BaO4IBr (Aea2, #41) by r²SCAN => mean bond length at the I site for 2-fold coordination 1.869 Å
Rb4IBr3F4 (Amm2, #38) by HSE06 => mean bond length at the I site for 2-fold coordination 2.466 Å